Calculated properties

Task: estimate the PBEsol on HSE06 geometries result for an O vacancy (charge +2; 4.8 Å into the amorphous Al2O3 from the interface at the Ga face (0001) of Al0.25Ga0.75N; nearest its centre are Al at 2.1 Å, O at 2.5 Å and O at 2.7 Å) in a stack of Al2O3 on (0001)-oriented Al0.25Ga0.75N (remark: atoms' shifts narrowly missed their lab check; one small model of the interface; the glass has partly ordered; includes a wider rearrangement of the stack).
Answer: defect-induced Al 2p core-level binding energy shift (initial-state approximation, single atom at 2.9 Å from the defect centre, higher-valued of 2 groups there) 0.44 eV, initial-state O 1s BE with the defect minus that without it, for one atom 2.9 Å from the defect center 1.15 eV, initial-state O 1s BE shift due to the defect for the atom with the lower of 2 distinct values 3.0 Å from its center 0.74 eV, defect-induced O 1s core-level binding energy shift (initial-state approximation, single atom at 3.0 Å from the defect centre, higher-valued of 2 groups there) 1.17 eV, initial-state O 1s BE shift due to the defect for the atom with the lower of 2 distinct values 3.1 Å from its center 0.35 eV and defect-induced O 1s core-level binding energy shift (initial-state approximation, single atom at 3.1 Å from the defect centre, higher-valued of 2 groups there) 0.48 eV

Q: What does PBEsol on HSE06 geometries give for an O vacancy (charge 0; 1.7 Å into the amorphous ZrO2 from the interface; nearest its centre are Al at 1.6 Å, Zr at 2.2 Å and Zr at 2.2 Å) in a stack of amorphous ZrO2 on an amorphous Al2O3 substrate (remark: atoms' shifts narrowly missed their lab check; one small model of the interface)?
A: The initial-state Al 2p BE with the defect minus that without it, for one atom 1.6 Å from the defect center is -0.42 eV, the initial-state Zr 3d BE shift due to the defect for the atom with the lower of 2 distinct values 2.2 Å from its center is -0.10 eV, the defect-induced Zr 3d core-level binding energy shift (initial-state approximation, single atom at 2.2 Å from the defect centre, higher-valued of 2 groups there) is -0.04 eV, the initial-state O 1s BE with the defect minus that without it, for one atom 2.4 Å from the defect center is 0.10 eV, the initial-state O 1s BE with the defect minus that without it, for one atom 2.7 Å from the defect center is 0.11 eV and the initial-state ΔBE(O 1s) due to the defect (avg. of 2 atoms, 2.8 Å from defect center) is 0.11 eV.

Task: estimate the PBEsol on r2SCAN geometries result for a C vacancy (2.0 Å into the electrode from the electrode's outer plane; nearest its centre are Ti at 1.9 Å, Ti at 1.9 Å and Ti at 2.0 Å) in a stack of Ti3AlC(001)/m-HfO2(001)/Ti3AlC(001) MIM structure (remark: atoms' shifts narrowly missed their lab check; one small model of the interface; the stack's own moments are left out).
Answer: defect-induced Al 2p core-level binding energy shift (initial-state approximation, single atom at 3.4 Å from the defect centre, higher-valued of 2 groups there) 0.03 eV, initial-state Al 2p BE with the defect minus that without it, for one atom 3.5 Å from the defect center -0.06 eV, initial-state ΔBE(Al 2p) due to the defect (avg. of 4 atoms, 3.6 Å from defect center) -0.04 eV, initial-state C 1s BE with the defect minus that without it, for one atom 3.9 Å from the defect center 0.05 eV and initial-state ΔBE(C 1s) due to the defect (avg. of 2 atoms, 4.0 Å from defect center) 0.05 eV

Task: estimate the PBEsol on HSE06 geometries result for an O vacancy (charge 0; 0.2 Å into the amorphous Al2O3 from the interface; nearest its centre are Si at 1.4 Å, Si at 1.4 Å and O at 1.8 Å) in a stack of Al2O3 on Si(001) (remark: atoms' shifts narrowly missed their lab check; one small model of the interface; includes a wider rearrangement of the stack).
Answer: initial-state Al 2p BE with the defect minus that without it, for one atom 3.6 Å from the defect center 0.78 eV, initial-state Al 2p BE with the defect minus that without it, for one atom 3.7 Å from the defect center 0.42 eV, initial-state Si 2p BE with the defect minus that without it, for one atom 3.8 Å from the defect center -0.17 eV, initial-state O 1s BE with the defect minus that without it, for one atom 3.9 Å from the defect center 0.10 eV and initial-state Al 2p BE with the defect minus that without it, for one atom 3.9 Å from the defect center 0.17 eV

Task: estimate the PBEsol on HSE06 geometries result for an O vacancy with added 2 F (charge 0; 0.9 Å into the amorphous Al2O3 from the interface; nearest its centre are F at 0.8 Å, Al at 1.5 Å and F at 1.7 Å) in a stack of amorphous Al2O3 on amorphous InGaZn4O7 (remark: atoms' shifts narrowly missed their lab check; one small model of the interface).
Answer: initial-state Al 2p BE with the defect minus that without it, for one atom 4.3 Å from the defect center -0.03 eV

Task: estimate the PBEsol on HSE06 geometries result for an O vacancy (charge 0; 0.8 Å into the amorphous Al2O3 from the interface at the Ga face (0001) of GaN; nearest its centre are Al at 1.5 Å, Ga at 1.6 Å and Al at 2.1 Å) in a stack of Al2O3 on (0001)-oriented GaN (remark: atoms' shifts narrowly missed their lab check; one small model of the interface; the glass has partly ordered).
Answer: initial-state Al 2p BE with the defect minus that without it, for one atom 1.5 Å from the defect center 0.33 eV, initial-state Ga 2p BE with the defect minus that without it, for one atom 1.6 Å from the defect center -0.01 eV, initial-state Al 2p BE with the defect minus that without it, for one atom 2.1 Å from the defect center 0.25 eV, initial-state O 1s BE with the defect minus that without it, for one atom 2.4 Å from the defect center 0.33 eV, initial-state O 1s BE with the defect minus that without it, for one atom 2.6 Å from the defect center 0.11 eV and initial-state O 1s BE with the defect minus that without it, for one atom 2.7 Å from the defect center 0.26 eV